RbCuZnSe2 in Cmme; HISS; calculated energy gap: 3.3 eV
Ni2Al in P-62m; HISS; calculated energy gap: 0.0 eV
Al2P in P-3m1; HISS; calculated energy gap: 0.0 eV
LiCd2AlS4 in I-42m; AM05; calculated energy gap: 2.4 eV